Calculated properties

crystal	space group	system	functional	result
Sr3AsP	C2/c	-	r²SCAN+rVV10 shifted to the HSE06 gap	refractive index at 589 nm (at 45° from a) 3.07; refractive index at 589 nm (at 39° from c) 3.23; refractive index at 589 nm (along b) 3.32
CoPd<sub>4</sub>	I4/mmm, tetragonal	-	r2SCAN meta-GGA	density 11.3 g/cm³
Pt<sub>4</sub>GaAl<sub>3</sub>	R3, rhombohedral	-	r2SCAN meta-GGA	states at the Fermi level 0.17 per eV per atom
Ho<sub>3</sub>Rh<sub>9</sub>Sn<sub>3</sub>Si<sub>2</sub>	P-62m, hexagonal	Mössbauer signal from 119Sn nuclei	r2SCAN meta-GGA	isomer shift against CaSnO3 or SnO2 (Sn) 1.43 mm/s; quadrupole splitting (Sn) -0.35 mm/s; field gradient Vzz (Sn) 4.04 ×10²¹ V/m²; field gradient's asymmetry (Sn) 0.54